Calculated properties

crystal & symmetry & case & theory & remark & result \\
\hline
low-density amorphous InGaZnO4 (5.24 g/cm³) & - & Zn atom (bonded to 4 O; to 5 O without the defect; 2.65 Å from the defect) at an O vacancy holding one H (charge +1; as H on metal; the missing O was bonded to 2 Ga and 1 Zn; nearest metals Ga at 1.9 Å, Zn at 2.7 Å, Ga at 3.1 Å, Zn at 3.2 Å and Ga at 3.3 Å) & HSE06 on r2SCAN geometries & such values missed their lab check; a learned potential made the glass & ⁶⁷Zn quadrupolar coupling constant C_Q 16.0 MHz \\
hydroxylated m-HfO2(-111) [2.3 terminal + 2.3 bridging OH nm⁻², 4.6 OH nm⁻² → Br] & - & removal of one surface atom as HfBr4(g), 1.31 nm² supercell & r2SCAN+rVV10 & not checked against measurements; an upper bound & lowest-energy removal cost among the sites examined, any ligands taken off the surface 8.15 eV \\
the aqueous equilibrium [Al(H2O)6]³⁺ + C3H6NO2⁻ ⇌ [Al(C3H7NO2)(OH)(H2O)4]²⁺ + H2O & - & ligand, in any protonation state: L-alaninate & r2SCAN-D4/SMD//B3LYP-D4 with 12 explicit outer waters & the same calculation in ωB97M-V/SMD missed its lab check; the method's mean absolute error on like measurements is 1.9 log units & lg K for complex formation at 25 °C 6.8 \\
pristine (100) surface of TiN & - & reaction HfCp2Cl2 → C10H9Cl2Hf* + H* (by C-H scission, with the H going to the surface's N; HfCp2Cl2 = dichlorobis(cyclopentadienyl)hafnium), in-plane cell area 1.16 nm², pressure of the gas 10 Pa & transition-state theory on r2SCAN+rVV10 & this method missed its lab check on sticking probabilities; the product can fall back, so it assumes a further step that takes 1 s; with estimated vibrations & log10 of the net rate per site in s⁻¹ at 150 °C, for this reaction in the absence of competing ones -6.3; log10 of the net rate per site in s⁻¹ at 250 °C, for this reaction in the absence of competing ones -6.4; log10 of the net rate per site in s⁻¹ at 350 °C, for this reaction in the absence of competing ones -7.5; log10 of the net rate per site in s⁻¹ at 450 °C, for this reaction in the absence of competing ones -8.3 \\
conversion of surface-bound RuF5 and BH2 into surface-bound RuF4 and BH2F on Ru(0001) & - & - & harmonic transition-state theory on optB88-vdW//rev-vdW-DF2 & the same calculation in rev-vdW-DF2 missed its lab check on barriers; a bond is so stretched that an adsorbate may be little more than its pieces; further bonds break past the saddle & log10 of the site-normalized backward rate constant in s⁻¹ at unit coverages, 300 °C -4.2 \\
a single Ir adatom at a B step (with a triangular microfacet), with Mn in every second site of its edge, of Ir(111) & - & - & transition-state theory on r2SCAN+rVV10 with PBEsol's prefactor & this method missed its lab check on barriers; the adatom is metastable, as it's lower once it enters or rearranges the surface; the added element's arrangement is assumed & k_hop,down per path (T = 25 °C) 6.5e-07 s⁻¹; k_hop,down per path (T = 100 °C) 0.0034 s⁻¹; k_hop,down per path (T = 250 °C) 58 s⁻¹; k_hop,down per path (T = 400 °C) 13000 s⁻¹ \\
alpha-Al2O3 & R-3c & Ga on Al's site next to interstitial H, charge -1, atom: Ga with 1 H at 1.58 Å and 6 O at 1.95 to 2.22 Å, part of the defect & HSE06 ΔSCF on r2SCAN geometries & such values missed their lab check, which had only other elements & Ga 2p binding energy minus that of gallium substituting for aluminum in charge state 0 -0.85 eV \\
In-Ga-Zn oxide (amorphous, 5:1:6 metal atomic ratio) & - & Zn atom (bonded to 4 O; 3.47 Å from the defect) at an O vacancy (charge 0; the missing O was bonded to 1 In, 1 Ga and 2 Zn; nearest metals Ga at 1.5 Å, In at 2.0 Å, Zn at 2.1 Å, Zn at 2.8 Å and Zn at 2.9 Å) & r²SCAN & such values missed their lab check; a learned potential made the glass & ⁶⁷Zn quadrupolar coupling constant C_Q -16.1 MHz; asymmetry parameter η of the electric field gradient tensor 0.71 \\
bare, unpassivated (10-10) AlN & - & Cl atom (bonded to Al of the surface) of reacted SiMe3Cl (split into C3H9Si (on Al and N) and Cl (on Al)), coverage 1.08 × 10¹⁴ cm⁻² & r2SCAN ΔSCF on r2SCAN+rVV10 geometries & not checked against measurements; other products may be lower & Cl 2p3/2 CLS w.r.t. the Si-bound Cl site of gas-phase TMSCl -1.84 eV; initial-state part of the Cl 2p3/2 shift (relative to Cl bonded to Si in gaseous SiMe3Cl) -0.50 eV; final-state (screening) part of the Cl 2p3/2 shift (relative to Cl bonded to Si in gaseous SiMe3Cl) -1.34 eV \\
zinc-blende Si0.5Ge0.5 & F-43m, no. 216 & Fe interstitial, an ordered alloy, charge 0, spin 1, about Td symmetry, nucleus: Ge with 4 Si at 2.39 to 2.42 Å and 1 Fe at 2.80 Å, 2.8 Å from the atom with the most spin, mean of 6 alike & HSE & the isotropic part lacks core polarization & ⁷³Ge isotropic HF parameter a -4.75 MHz; uniaxial part (A∥ − A_iso)/2 of the Ge-73 hyperfine tensor 0.49 MHz \\
all-amorphous SiO2-on-InGaZnO4 stack & - & Si atom (bonded to 4 O at 1.60 to 1.63 Å; 5.0 Å into the amorphous SiO2 from the interface) in a stack & PBEsol ΔSCF on HSE06 geometries & atoms' shifts narrowly missed their lab check; one small model of the interface; the frozen core made Si's shifts 12% too large in test molecules & silicon 2p binding energy minus its average over the interior of the amorphous SiO2 layer -0.02 eV; initial-state component of the silicon 2p chemical shift from the mean peak position inside the amorphous SiO2 -0.08 eV; Si 2p binding-energy shift due to final-state effects (reference: average line inside the amorphous SiO2 film) 0.06 eV \\
aqueous cleavage of the Si-C bond of Si(OH)3-CH=CH2 (a cluster model of a low-k film, as made or after a plasma) by HF & - & 1 M etchant, 3 more waters treated explicitly, direct channel with no intermediate adduct, distinct from the lowest-lying path found & DLPNO-CCSD(T)/CBS//B3LYP-D4 plus ωB97M-V/SMD solvation & this method missed its lab check & Gibbs energy of activation at 25 °C taken as the largest increase from the reactants or any preceding minimum 166.3 kJ mol⁻¹ \\
gas-phase dissociative ionization e⁻ + AsMe2(NHMe) → AsMe(NHMe) + CH3⁺ + 2 e⁻ & - & - & ωB97M-V//ωB97X-D3(BJ) & not checked against measurements & thermochemical reaction threshold ΔE(0 K) 12.34 eV \\
amorphous SiO2 with 4.1×10¹⁴ OH/cm² & - & reaction O-[C3H9Si]* + Hf(MeCp)2Me2 → O-Hf(MeCp)2Me* + [C3H9Si]Me (Hf(MeCp)2Me2 = dimethylbis(methylcyclopentadienyl)hafnium) at a full inhibitor layer of (dimethylamino)trimethylsilane (bound by SiMe3(NMe2) + H* → SiC3H9* + C2H7N; 2.8 per nm²), less one molecule per cell,, surface cell area 1.45 nm² & rev-vdW-DF2//r2SCAN+rVV10 & not checked against measurements; a higher saddle may lie on the way; from a constrained structure, not a true saddle; one patch of a glass that a learned potential made; the slab has a lower form & transition-state energy relative to the separated reactants 2.69 eV; activation energy Ea referenced to the adsorbed state 3.49 eV \\
cubic Cu & Fm-3m, no. 225 & densely packed, square-faceted A step on the (111) facet, stepped (112) face without reconstruction, monolayer steps, 5.8 Å terrace width, 9-coordinate Cu atom counting bonds up to 3.03 Å & GGA-PBEsol & - & z − z_bulk (z along the outward normal of the vicinal surface) -0.03 Å; mean signed deviation of bond lengths from their bulk values -0.9 %; occupied d-band center relative to the Fermi level -2.58 eV \\
one bromine atom incorporated on the silicon sublattice in the outermost plane of the silicon-terminated (110) face of Mo3Si & - & Br shifts off the site during geometry optimization & rev-vdW-DF2 & - & Br height above the topmost atoms of the clean surface 1.31 Å; off-site displacement of Br 1.62 Å; distance between Br and the closest Mo atom 2.63 Å; AIM atomic charge q_Br -0.50 e; maximum host-atom displacement Δr_max 0.13 Å \\
anion-substituted WZ Zn0.67Mg0.33O ([S] = 2.08% of anions) & - & fully relaxed, single Zn32Mg16O47S SQS & r2SCAN+rVV10 & not checked against measurements & √(C33^D/ρ) 6.82 km/s \\
rearranged form of amorphous Si3N4 with NH2 and NH, after replacing 0.9 NH2 per nm² by F & - & reaction NH2(surface) + 1/2 F2(g) → F(surface) + 1/2 N2(g) + H2(g), 1.16 nm² cell & HSE06//r2SCAN+rVV10 & not checked against measurements; its edge-sharing tetrahedra may be unusually reactive; one patch of a glass that a learned potential made & avg. reaction energy, zero to current coverage -2.92 eV \\
diamond cubic Si & Fd-3m, no. 227 & Si–Ge complex (Si_i–Ge_Si), charge -1, spin 1/2, about Cs symmetry, nucleus: Si with 4 Si at 2.36 to 2.37 Å, 2.94 Å from the atom with the most spin, mean of 2 alike & r2SCAN on HSE06 geometries & probably depends on the cell's size; sensitive to the k-mesh; the isotropic part lacks core polarization & A_iso(²⁹Si) -91.8 MHz; anisotropic ²⁹Si hyperfine constant b (A∥ = a + 2b) -2.09 MHz \\
CH3N adsorbed on the (100) facet of RuAl with Al as the terminating layer & - & - & rev-vdW-DF2 & this method missed its lab check & formation energy relative to CH4(g), NH3(g) and H2(g) 0.65 eV \\
wurtzite Al0.75Sc0.25N with Ca on 8.33% of the cation sites and Hf on 8.33% of the cation sites & - & stress-free, one quasi-random Al28Sc12Hf4Ca4N48 cell, single domain & GGA-PBEsol & not checked against measurements & elastic tensor component C11 262 GPa; elastic tensor component C12 145 GPa; elastic tensor component C13 129 GPa; elastic tensor component C33 165 GPa; elastic tensor component C44 90 GPa \\
Si2Cl6 on Mo(110) with one threefold-hollow O per two surface Mo atoms in a (2×1) arrangement & - & 0.89 intact molecules per nm² & rev-vdW-DF2 & not checked against measurements; at best metastable, as a reacted form is lower in r2SCAN+rVV10 & adsorption energy (negative if bound) -0.63 eV \\
amorphous Ga-Zn-O with Ga:Zn = 5:1 & - & Ga atom (neighbours O at 1.83, 1.86, 1.87, 1.94 and 2.13 Å; nearest metal Ga at 2.91 Å; 5.11 Å from the defect) at an O vacancy (charge +1; the missing O was bonded to 3 Ga; nearest metals Ga at 1.9 Å, Ga at 2.1 Å, Ga at 2.4 Å, Ga at 2.4 Å and Ga at 3.2 Å) & HSE06 on r2SCAN geometries & not checked against measurements; a learned potential made the glass; this method's Ga and In couplings were 30 to 70% too small in two measured radicals; the isotropic part lacks core polarization; this form is never the stable one in HSE06 & ⁶⁹Ga Fermi-contact hyperfine constant 29.9 MHz; gallium-69 principal hyperfine value of least magnitude 28.4 MHz; intermediate-magnitude principal value of the ⁶⁹Ga hyperfine tensor 28.9 MHz; largest-magnitude principal value of the ⁶⁹Ga hyperfine tensor 32.5 MHz \\
the gas-phase reaction HF + cyclo[CH2SiH2CH2SiH2] → CH3SiH2CH2SiH2F & - & second reactant: a molecular model of a carbosilane ring of two Si; surface modeled: a low-k organosilicate & transition-state theory with Eckart tunneling on ωB97M-V//ωB97X-D3(BJ) & not checked against measurements & high-pressure-limit log₁₀(reaction efficiency per collision) at 100 °C -17.1; high-pressure-limit log₁₀(reaction efficiency per collision) at 200 °C -14.2; high-pressure-limit log₁₀(reaction efficiency per collision) at 300 °C -12.4; high-pressure-limit log₁₀(reaction efficiency per collision) at 400 °C -11.0 \\
B4 ZnO & - & N replacing O, q = -1, defect density 1×10²⁰ cm⁻³, without phonon-carrier scattering & PBEsol (partly with r2SCAN force constants) + T-matrix and Boltzmann transport & the same calculation in r2SCAN missed its lab check on dopants that give free carriers & ⟨τph-def⁻¹⟩ at 1.5 THz (mass difference only) 0.00077 ns⁻¹; ⟨τph-def⁻¹⟩ at 2 THz (mass difference only) 0.0024 ns⁻¹; ⟨τph-def⁻¹⟩ at 3 THz (mass difference only) 0.019 ns⁻¹; ⟨τph-def⁻¹⟩ at 4 THz (mass difference only) 0.015 ns⁻¹ \\
the reaction AlH2(N(CH3)2)* → AlH(N(CH3)2)* + H* on Al-terminated γ-TiAl(110) & - & - & rev-vdW-DF2 & this method puts whole depositions too far uphill & reaction energy with each species adsorbed separately -0.46 eV \\
Si–C bond cleavage in the SiC or SiCO cluster model Si(OH)3-CH(SiH3)2 by OH⁻ in aqueous solution & - & with 3 extra explicit water molecules and 1 M etchant, via an associative route & ωB97M-V/C-PCM//B3LYP-D4 & this method missed its lab check & Gibbs energy of activation at 25 °C taken as the largest increase from the reactants or any preceding minimum 71.1 kJ mol⁻¹; log10(k_Eyring/s⁻¹) per bond at 25 °C with 1 mol/L etchant 0.3 \\
bare W(110) & - & C atom (in C2H5Al; bonded to 2 H, C and Al) of reacted AlEt3 (split into C2H5Al (on W) and 2 × C2H5 (on W)), coverage 0.88 per nm² & r2SCAN on r2SCAN+rVV10 geometries & other products may be lower; a charge-transfer final state, so the main line may lie higher & Bader charge on core-ionised C, counting the hole's positive charge -1.32 e; number of electrons gained by the adsorbate on core-hole formation from Bader analysis, which overestimates the charge transfer 0.95 \\
amorphous In-Ga oxide (In:Ga = 3:1) & - & O atom (bonded to 1 In and 2 Ga; 3.82 Å from the defect) at interstitial H (charge +1; as a hydroxyl; nearest metals Ga at 2.5 Å, In at 2.7 Å, Ga at 2.9 Å, Ga at 3.2 Å and In at 3.2 Å) & LAK on r2SCAN geometries & such values missed their lab check; a learned potential made the glass & C_Q (e²qQ/h) of ¹⁷O 5.78 MHz \\
the gas-phase dissociative electron attachment e⁻ + Hf(OEt)2 → Hf(OEt) + OEt⁻ & - & - & CCSD(T)//ωB97X-D3(BJ) & not checked against measurements & thermochemical reaction threshold ΔE(0 K) 3.63 eV \\
Cl on O's site in amorphous In-Ga-Zn oxide (In:Ga:Zn = 3:2:1) & - & at an O site originally bonded to Zn at 2.01 Å, In at 2.04 Å, In at 2.10 Å, Fermi level at the conduction band minimum, against ½Cl2 and ½O2 & HSE06 (relaxed in HSE06) & a learned potential made the glass; not checked against measurements; one site in one model & defect formation energy, q = +1 1.02 eV \\
interstitial O2 in amorphous InGaZnO_x (In:Ga:Zn = 10:1:1) & - & EF = E_CBM, with respect to O2(g), site bordering a void, geometry at charge 0: spin-triplet O2, both O atoms without metal bonds & HSE & a learned potential made the glass; not checked against measurements, and a related check on crystals missed; without dispersion; one site in one model & defect formation energy, q = 0 1.01 eV; defect formation energy, q = -1 0.68 eV \\